Ga2Al2N3As (Pmm2)
functional: r2SCAN
frequency of the lowest Γ-point optical mode (negative values denote imaginary frequencies): 100.3 cm⁻¹

indium bismuth selenide (In2Bi2Se5) (P-3m1), -4.5% biaxial strain in the (0001) plane
functional: rVV10
frequency of the lowest Γ-point optical mode (negative values denote imaginary frequencies): -45.90 cm⁻¹

barium palladium gold phosphide (Ba2PdAuP2) (P-6m2), at 2 GPa
functional: PBEsol
frequency of the lowest Γ-point optical mode (negative values denote imaginary frequencies): 65.21 cm⁻¹

lead telluride (PbTe3) (P4/mmm)
functional: HSE06
frequency of the lowest Γ-point optical mode (negative values denote imaginary frequencies): 34.92 cm⁻¹

lutetium oxide (LuO2) (C2/m)
functional: PBEsol
frequency of the lowest Γ-point optical mode (negative values denote imaginary frequencies): 101.9 cm⁻¹
direction-averaged lattice contribution to the thermal conductivity at 300 K: 19.38 W m-1 K-1
isotropic average of the lattice thermal conductivity tensor at 300 K in the absence of isotopic disorder: 19.39 W m-1 K-1

hafnium tantalum molybdenum carbide (HfTaMo2C4) (Cmmm)
functional: SevenNet-l3i5 (machine-learned potential)
frequency of the lowest Γ-point optical mode (negative values denote imaginary frequencies): -118.1 cm⁻¹

In4P3Sb (Amm2), -0.75% biaxial strain in the (100) plane
functional: GFN1-xTB (tight binding)
frequency of the lowest Γ-point optical mode (negative values denote imaginary frequencies): -33.09 cm⁻¹

Cd3Be2SSe4 (R3m)
functional: SevenNet-l3i5 (machine-learned potential)
frequency of the lowest Γ-point optical mode (negative values denote imaginary frequencies): 22.58 cm⁻¹

magnesium cadmium zinc selenide (MgCd2ZnSe4) (R3m)
functional: HSE06
frequency of the lowest Γ-point optical mode (negative values denote imaginary frequencies): 31.66 cm⁻¹

intermetallic RuNiGaAl (Pmmm)
functional: BEEF-vdW
frequency of the lowest Γ-point optical mode (negative values denote imaginary frequencies): 123.2 cm⁻¹

Ag2TiSe3 (Imm2)
functional: r2SCAN
frequency of the lowest Γ-point optical mode (negative values denote imaginary frequencies): 30.77 cm⁻¹
average ε∞: 9.036
mean long-wavelength refractive index: 3.006

intermetallic Ti2Ag (I4/mmm), -0.5% uniaxial strain along [001]
functional: r2SCAN
frequency of the lowest Γ-point optical mode (negative values denote imaginary frequencies): 131.0 cm⁻¹

intermetallic Co2FeAl (Fm-3m), -2.4% uniaxial strain along [001]
functional: HSE06
frequency of the lowest Γ-point optical mode (negative values denote imaginary frequencies): 238.6 cm⁻¹

cadmium tin selenide (Cd3SnSe4) (I-42m)
functional: r2SCAN+D3(BJ)
frequency of the lowest Γ-point optical mode (negative values denote imaginary frequencies): 28.19 cm⁻¹
average ε∞: 7.201
mean long-wavelength refractive index: 2.683

Sc2HfN2 (R-3m)
functional: r2SCAN+D3(BJ)
frequency of the lowest Γ-point optical mode (negative values denote imaginary frequencies): 159.4 cm⁻¹

Ba3La (P-6m2)
functional: LDA
frequency of the lowest Γ-point optical mode (negative values denote imaginary frequencies): 25.42 cm⁻¹

FeRhPt4 (Amm2)
functional: MACE-MPA-0 (machine-learned potential)
frequency of the lowest Γ-point optical mode (negative values denote imaginary frequencies): 69.80 cm⁻¹

lead scandium niobium oxide (Pb2ScNbO6) (R-3)
functional: PBEsol
frequency of the lowest Γ-point optical mode (negative values denote imaginary frequencies): -72.20 cm⁻¹
average ε∞: 7.080
mean long-wavelength refractive index: 2.661
birefringence (ne − no): -0.022

Cu8PdPt (P4/m)
functional: PBEsol
frequency of the lowest Γ-point optical mode (negative values denote imaginary frequencies): 102.8 cm⁻¹

rubidium potassium iodide (Rb3KI4) (Cmmm), -1% biaxial strain in the (001) plane
functional: r2SCAN
frequency of the lowest Γ-point optical mode (negative values denote imaginary frequencies): 24.33 cm⁻¹
average ε∞: 2.680
mean long-wavelength refractive index: 1.637

Cs4KCuO2Te (P4/mmm), on the lattice of Cs4KCuO2Se
functional: PBEsol
frequency of the lowest Γ-point optical mode (negative values denote imaginary frequencies): 19.02 cm⁻¹

In4GaP4As (Imm2)
functional: r2SCAN
frequency of the lowest Γ-point optical mode (negative values denote imaginary frequencies): 49.38 cm⁻¹

ZnIn2SiO6 (R3)
functional: r2SCAN
frequency of the lowest Γ-point optical mode (negative values denote imaginary frequencies): 112.1 cm⁻¹
average ε∞: 4.072
mean long-wavelength refractive index: 2.018
birefringence (ne − no): -0.064

cadmium mercury telluride (CdHg3Te4) (I-42m)
functional: r2SCAN
frequency of the lowest Γ-point optical mode (negative values denote imaginary frequencies): 18.05 cm⁻¹